With HSE06 on r²SCAN geometries, we obtain for a Ga atom (bonded to 4 O at 1.83 to 1.91 Å) in amorphous gallium-zinc oxide (5:1 Ga:Zn) (quenched sample no. 3, free of defects) (remark: such values missed their lab check; a learned potential made the glass) a ⁷¹Ga QCC (C_Q) of 20.8 MHz. With r2SCAN meta-GGA, we obtain for a Ga atom (bonded to 4 O; 3.38 Å from the defect) at interstitial H (charge -1; as a hydroxyl; nearest metals Zn at 2.4 Å, Zn at 2.5 Å, Ga at 2.9 Å, Ga at 3.2 Å and In at 3.3 Å) in amorphous indium gallium zinc oxide with an atomic ratio of In:Ga:Zn = 3:1:2 (remark: such values missed their lab check; a learned potential made the glass; it may ionize in a larger cell; metals trap two of the electrons, and in HSE06 such forms are almost never as stable as charge +1; includes a lasting rearrangement of the glass) a ⁷¹Ga QCC (C_Q) of 14.3 MHz and an EFG asymmetry parameter η of 0.28. Calculations on a Ga atom (bonded to 5 O at 1.86 to 2.09 Å) in amorphous gallium-zinc oxide (2:1 Ga:Zn) (quenched sample no. 3, free of defects) with r2SCAN meta-GGA (remark: such values missed their lab check; a learned potential made the glass) yield a ⁷¹Ga QCC (C_Q) of -11.0 MHz and an EFG asymmetry parameter η of 0.84. Calculations on a Ga atom (with a share of the trapped electrons; neighbours O at 1.89, 1.90 and 1.93 Å; nearest metal In at 2.76 Å; 2.39 Å from the defect) at interstitial H (charge -1; as a hydroxyl; nearest metals Ga at 2.4 Å, Zn at 2.4 Å, Ga at 2.5 Å, Ga at 2.5 Å and In at 2.8 Å) in amorphous indium gallium zinc oxide with an atomic ratio of In:Ga:Zn = 1:4:1 with LAK on r²SCAN geometries (remark: such values missed their lab check; a learned potential made the glass; metals trap two of the electrons, and in HSE06 such forms are almost never as stable as charge +1) yield a ⁷¹Ga QCC (C_Q) of -20.6 MHz and an EFG asymmetry parameter η of 0.40. Calculations on a Ga atom (bonded to 4 O; 2.65 Å from the defect) at interstitial H (charge +1; as a hydroxyl; nearest metals Ga at 2.3 Å, Zn at 2.4 Å, Zn at 2.4 Å, Ga at 2.7 Å and Zn at 2.7 Å) in amorphous indium gallium zinc oxide with an atomic ratio of In:Ga:Zn = 1:3:2 with HSE06 on r²SCAN geometries (remark: such values missed their lab check; a learned potential made the glass) yield a ⁷¹Ga QCC (C_Q) of -19.1 MHz. With LAK on r²SCAN geometries, we obtain for a Ga atom (bonded to 4 O; 2.92 Å from the defect) at interstitial H (charge -1; as a hydroxyl; nearest metals Zn at 2.5 Å, Zn at 2.6 Å, In at 2.8 Å, Ga at 2.9 Å and Zn at 3.1 Å) in low-density a-InGaZnO4 (ρ = 5.24 g/cm³) (remark: such values missed their lab check; a learned potential made the glass; the structure isn't a minimum in HSE06; metals trap two of the electrons, and in HSE06 such forms are almost never as stable as charge +1) a ⁷¹Ga QCC (C_Q) of 25.0 MHz. Calculations on a Ga atom (bonded to 4 O; 3.66 Å from the defect) at an O vacancy holding one H (charge +1; as H on metal; the missing O was bonded to 1 In and 2 Ga; nearest metals Ga at 1.6 Å, Ga at 2.8 Å, In at 2.8 Å, In at 2.9 Å and Zn at 3.2 Å) in amorphous indium gallium zinc oxide with an atomic ratio of In:Ga:Zn = 1:2:1 with r2SCAN meta-GGA (remark: such values missed their lab check; a learned potential made the glass) yield a ⁷¹Ga QCC (C_Q) of 14.9 MHz and an EFG asymmetry parameter η of 0.73. Calculations on a Ga atom (bonded to 5 O; 3.83 Å from the defect) at interstitial H (charge +1; as a hydroxyl; nearest metals Ga at 2.4 Å, Ga at 2.5 Å, Ga at 2.5 Å, Ga at 2.6 Å and In at 3.2 Å) in amorphous indium-gallium oxide (1:1 In:Ga) with r2SCAN meta-GGA (remark: such values missed their lab check; a learned potential made the glass) yield a ⁷¹Ga QCC (C_Q) of 16.7 MHz and an EFG asymmetry parameter η of 0.28. Calculations on a Ga atom (bonded to 4 O; 3.17 Å from the defect) at an O vacancy (charge +2; the missing O was bonded to 1 In and 2 Ga; nearest metals Ga at 2.3 Å, Ga at 2.4 Å, In at 2.6 Å, Zn at 2.8 Å and Ga at 3.1 Å) in amorphous In-Ga-Zn oxide (In:Ga:Zn = 2:3:1) with LAK on r²SCAN geometries (remark: such values missed their lab check; a learned potential made the glass; includes a lasting rearrangement of the glass) yield a ⁷¹Ga QCC (C_Q) of 19.2 MHz. Calculations on a Ga atom (bonded to 4 O; 3.42 Å from the defect) at an O vacancy (charge 0; the missing O was bonded to 3 Ga; nearest metals Ga at 1.5 Å, Ga at 1.6 Å, Ga at 2.1 Å, Ga at 3.3 Å and Ga at 3.4 Å) in amorphous indium-gallium oxide (1:5 In:Ga) with LAK on r²SCAN geometries (remark: such values missed their lab check; a learned potential made the glass) yield a ⁷¹Ga QCC (C_Q) of -19.9 MHz. With LAK on r²SCAN geometries, we obtain for a Ga atom (bonded to 4 O; 2.71 Å from the defect) at interstitial H (charge -1; as H on metal; nearest metals Ga at 1.6 Å, Zn at 1.7 Å, Zn at 2.7 Å, Ga at 2.7 Å and Ga at 3.2 Å) in amorphous gallium-zinc oxide (1:1 Ga:Zn) (remark: such values missed their lab check; a learned potential made the glass; usually not the lowest form at this charge; includes a lasting rearrangement of the glass) a ⁷¹Ga QCC (C_Q) of -16.6 MHz. With LAK on r²SCAN geometries, we obtain for a Ga atom (bonded to 4 O; 3.84 Å from the defect) at an O vacancy with one H 2.8 Å away (charge -1; as H on metal; the missing O was bonded to 3 Ga; the metals nearest to the vacant site are Ga at 1.5 Å, Ga at 1.6 Å, Ga at 2.5 Å, Zn at 3.3 Å and Zn at 3.7 Å) in amorphous Ga-Zn oxide (Ga:Zn = 1:2) (remark: such values missed their lab check; a learned potential made the glass; metals trap two of the electrons, and in HSE06 such forms are almost never as stable as charge +1) a ⁷¹Ga QCC (C_Q) of 23.1 MHz. With HSE06 on r²SCAN geometries, we obtain for a Ga atom (bonded to 5 O; 3.91 Å from the defect) at an O vacancy (charge +2; the missing O was bonded to 3 In and 1 Ga; nearest metals Ga at 1.8 Å, In at 2.1 Å, In at 2.1 Å, In at 2.6 Å and Ga at 3.8 Å) in amorphous In-Ga oxide (In:Ga = 2:1) (remark: such values missed their lab check; a learned potential made the glass; includes a lasting rearrangement of the glass) a ⁷¹Ga QCC (C_Q) of 8.1 MHz. With r2SCAN meta-GGA, we obtain for a Ga atom (bonded to 4 O; 2.88 Å from the defect) at an O vacancy (charge +2; the missing O was bonded to 1 Ga and 3 Zn; nearest metals Zn at 2.1 Å, Zn at 2.3 Å, Ga at 2.9 Å, Zn at 2.9 Å and Zn at 3.4 Å) in amorphous indium gallium zinc oxide with an atomic ratio of In:Ga:Zn = 1:1:2 (remark: such values missed their lab check; a learned potential made the glass) a ⁷¹Ga QCC (C_Q) of 30.4 MHz and an EFG asymmetry parameter η of 0.60. With HSE06 on r²SCAN geometries, we obtain for a Ga atom (bonded to 4 O; 3.59 Å from the defect) at an O vacancy holding one H (charge +1; as H on metal; the missing O was bonded to 3 Ga; nearest metals Ga at 1.8 Å, Ga at 2.2 Å, Ga at 2.3 Å, Ga at 3.1 Å and Ga at 3.6 Å) in amorphous Ga2O3 (remark: such values missed their lab check; a learned potential made the glass) a ⁷¹Ga QCC (C_Q) of 20.0 MHz. Calculations on a Ga atom (bonded to 4 O; to 5 O without the defect; 3.05 Å from the defect) at interstitial H (charge -1; as a hydroxyl; nearest metals In at 2.5 Å, In at 2.5 Å, In at 2.5 Å, Ga at 2.9 Å and Ga at 3.1 Å) in amorphous indium-gallium oxide (1:2 In:Ga) with HSE06 on r²SCAN geometries (remark: such values missed their lab check; a learned potential made the glass; metals trap two of the electrons, and in HSE06 such forms are almost never as stable as charge +1; includes a lasting rearrangement of the glass) yield a ⁷¹Ga QCC (C_Q) of 20.3 MHz. Calculations on a Ga atom (bonded to 4 O; 2.46 Å from the defect) at an O vacancy (charge +2; the missing O was bonded to 1 Ga and 3 Zn; nearest metals Zn at 2.0 Å, Zn at 2.1 Å, Zn at 2.1 Å, Ga at 2.5 Å and Zn at 3.2 Å) in amorphous indium gallium zinc oxide with an atomic ratio of In:Ga:Zn = 1:3:6 with r2SCAN meta-GGA (remark: such values missed their lab check; a learned potential made the glass) yield a ⁷¹Ga QCC (C_Q) of 28.0 MHz and an EFG asymmetry parameter η of 0.15. Calculations on a Ga atom (bonded to 4 O; 3.51 Å from the defect) at an O vacancy holding one H (charge +1; as H on metal; the missing O was bonded to 1 In, 2 Ga and 1 Zn; nearest metals Ga at 1.9 Å, In at 2.4 Å, Zn at 2.5 Å, Ga at 2.6 Å and Ga at 3.5 Å) in amorphous indium gallium zinc oxide with an atomic ratio of In:Ga:Zn = 3:2:1 with LAK on r²SCAN geometries (remark: such values missed their lab check; a learned potential made the glass) yield a ⁷¹Ga QCC (C_Q) of 4.0 MHz. With r2SCAN meta-GGA, we obtain for a Ga atom (neighbours O at 1.91, 1.93, 1.98, 2.00 and 2.13 Å; H at 1.73 Å; nearest metal Ga at 2.72 Å; 1.73 Å from the defect) at an O vacancy with one H 2.8 Å away (charge -1; as H on metal; the missing O was bonded to 3 In; the metals nearest to the vacant site are In at 1.9 Å, In at 2.0 Å, In at 2.5 Å, In at 3.1 Å and In at 3.2 Å) in amorphous indium gallium zinc oxide with an atomic ratio of In:Ga:Zn = 4:2:3 (remark: such values missed their lab check; a learned potential made the glass; metals trap two of the electrons, and in HSE06 such forms are almost never as stable as charge +1) a ⁷¹Ga QCC (C_Q) of -15.3 MHz and an EFG asymmetry parameter η of 0.37.